Simulation summary

HSE06 hybrid DFT predicts that a Si dangling bond (backed by three O) near the interface of SiO2 on Si(110) (model 2) (3.5 Å into the amorphous SiO2 from interface 1) (remark: one site in one model; shallow levels aren't counted) has a ground-state charge state in the p-type limit (EF at the Si VBM) of 1 e and a charge state of lowest formation energy at the Si conduction band minimum of 0.00 e.